formula, system, method, remark, result
aqueous cleavage of the Sn-O bond of Sn(CH3)2(OH)-OSn(OH)2CH3 (a cluster model of a tin-oxo resist) by HF with H3O⁺, "3 additional explicit water molecules, 1 M preassociated etchant, incoming ligand binds to the metal first", ωB97M-V/SMD//B3LYP-D4, "this method missed its lab check; includes the metal's uptake of water; the metal may hold too few waters; forms with a further bridge, which can be much lower, were left out", "Gibbs energy of the reactant complex relative to the separated reactants (25 °C) -62.6 kJ/mol; Gibbs energy of the first transition state relative to the separated reactants (Sn-F forms and H transfer, 25 °C) -49.2 kJ/mol; Gibbs energy of the intermediate relative to the separated reactants (with the bond whole and a new group other than water on the metal, 25 °C) -80.8 kJ/mol; Gibbs energy of the second transition state relative to the separated reactants (Sn-O forms and Sn-O breaks, 25 °C) -49.1 kJ/mol; Gibbs energy of the product complex relative to the separated reactants (25 °C) -69.5 kJ/mol"
"Sr:ZrO2, monoclinic P21/c, with Sr on 3.12% of cation sites, compensating V_O on 1.56% and uncompensated V_O on 3.12% of O sites", "zero stress, one Zr31SrO61 special quasirandom structure (SQS)", r2SCAN+rVV10, not checked against measurements, shortest edge of the pseudocubic cell 5.126 Å; middle edge of the pseudocubic cell 5.243 Å; longest edge of the pseudocubic cell 5.276 Å